Simulation summary

compound & case & theory & remark & result \\
\hline
amorphous SiO$_{2}$ film surface with an areal OH density of 4.1/nm² & reaction O-H* + WF6 → O-WF5* + HF at a full inhibitor layer of acetic acid (bound by AcOH + OH* → C2H3O2* + H2O; 3.4 per nm²), 1.45 nm² cell, gas at 10 Pa & transition-state theory on r2SCAN+rVV10 & not checked against measurements; one patch of a glass that a learned potential made; the slab has a lower form; with estimated vibrations & log10 of the net rate per site in s⁻¹ at 250 °C, ignoring competing reactions -14.9; log10 of the net rate per site in s⁻¹ at 400 °C, ignoring competing reactions -11.8; log10 of the net rate per site in s⁻¹ at 550 °C, ignoring competing reactions -9.8 \\
bare Ru(0001) slab & reaction C2H5S* → C2H5* + S* at a full inhibitor layer of ethanethiol (bound by EtSH → C2H5S* + ½ H2; 6.3 per nm²), 1.57 nm² cell & transition-state theory on optB88-vdW//r2SCAN+rVV10 & r2SCAN+rVV10 missed its lab check on layers' densities and losses; its electronic state is in doubt; the loss may only thin the layer; the product can fall back, so it assumes a further step that takes 1 s; the products may lie far above their lowest places & log10 of the net rate per site in s⁻¹ at 150 °C, ignoring competing reactions -0.3; log10 of the net rate per site in s⁻¹ at 250 °C, ignoring competing reactions -0.2; log10 of the net rate per site in s⁻¹ at 350 °C, ignoring competing reactions -0.2; log10 of the net rate per site in s⁻¹ at 450 °C, ignoring competing reactions -0.1 \\
bare TiN(100) surface & reaction [C4H9S]* + Mo(NMe2)4 → NMe2* + [C4H9S]Mo(NMe2)3 (Mo(NMe2)4 = tetrakis(dimethylamido)molybdenum) at a full inhibitor layer of butanethiol (bound by BuSH → C4H9S* + ½ H2; 5.6 per nm²), 1.78 nm² cell, gas at 10 Pa & transition-state theory on optB88-vdW//r2SCAN+rVV10 & not checked against measurements; from a constrained structure, not a true saddle; its electronic state is in doubt; the final products' energy is unknown; the reference layer relaxed to a lower form; with estimated vibrations & log10 of the net rate per site in s⁻¹ at 150 °C, ignoring competing reactions -86.8; log10 of the net rate per site in s⁻¹ at 250 °C, ignoring competing reactions -71.5; log10 of the net rate per site in s⁻¹ at 350 °C, ignoring competing reactions -61.1 \\
amorphous Si$_{3}$N$_{4}$ film surface with NH$_{2}$ and NH site densities of 4.3 and 4.3 nm⁻², respectively & reaction NH2* + PhCOOH → C7H5O2* + NH3 (PhCOOH = benzoic acid), 1.16 nm² cell, gas at 10 Pa & transition-state theory on ωB97M-V//r2SCAN+rVV10 & r2SCAN+rVV10 missed its lab check on sticking probabilities; its edge-sharing tetrahedra may be unusually reactive; one patch of a glass that a learned potential made; the slab has a lower form & log10 of the net rate per site in s⁻¹ at 150 °C, ignoring competing reactions 1.3; log10 of the net rate per site in s⁻¹ at 250 °C, ignoring competing reactions 0.8; log10 of the net rate per site in s⁻¹ at 350 °C, ignoring competing reactions 0.5; log10 of the net rate per site in s⁻¹ at 450 °C, ignoring competing reactions 0.2 \\
amorphous HfO2 with 6.7 OH per nm² & reaction [C4H10O3P]H* + MoCl5 → [C4H10O3P]MoCl4* + HCl at a full inhibitor layer of butylphosphonic acid (bound by BuPO3H2 + OH* → PC4H10O3* + H2O; 3.3 per nm²), 1.19 nm² cell, gas at 10 Pa & transition-state theory on HSE06-D3(BJ)//r2SCAN+rVV10 & not checked against measurements; an unconfirmed saddle; one patch of a glass that a learned potential made; the separated products may be too high; with estimated vibrations & log10 of the net rate per site in s⁻¹ at 250 °C, ignoring competing reactions -3.0; log10 of the net rate per site in s⁻¹ at 400 °C, ignoring competing reactions -2.5; log10 of the net rate per site in s⁻¹ at 550 °C, ignoring competing reactions -2.1 \\
amorphous Al$_{2}$O$_{3}$ film surface with an areal OH density of 7.2/nm² & reaction C4H10O3P* + H* → BuPO3H2 at a full inhibitor layer of butylphosphonic acid (bound by BuPO3H2 + OH* → PC4H10O3* + H2O; 5.4 per nm²), 1.11 nm² cell & transition-state theory on r2SCAN+rVV10 & this method missed its lab check on layers' densities and losses; a higher saddle may lie on the way; one patch of a glass that a learned potential made; other bonds change too; the loss may only thin the layer; the slab has a lower form & log10 of the net rate per site in s⁻¹ at 150 °C, ignoring competing reactions -1.1; log10 of the net rate per site in s⁻¹ at 250 °C, ignoring competing reactions 1.6; log10 of the net rate per site in s⁻¹ at 350 °C, ignoring competing reactions 3.4; log10 of the net rate per site in s⁻¹ at 450 °C, ignoring competing reactions 4.7 \\
bare W(110) slab & reaction Ru(tmm)(CO)3 → C7H5O3Ru* + H* (by C-H scission; Ru(tmm)(CO)3 = tricarbonyl(trimethylenemethane)ruthenium) at a full inhibitor layer of aniline (bound by aniline → C6H6N* + ½ H2; 2.0 per nm²), less one molecule per cell,, 1.48 nm² cell, gas at 10 Pa & transition-state theory on optB88-vdW//r2SCAN+rVV10 & not checked against measurements; with estimated vibrations & log10 of the net rate per site in s⁻¹ at 150 °C, ignoring competing reactions 4.2; log10 of the net rate per site in s⁻¹ at 250 °C, ignoring competing reactions 4.2; log10 of the net rate per site in s⁻¹ at 350 °C, ignoring competing reactions 4.1 \\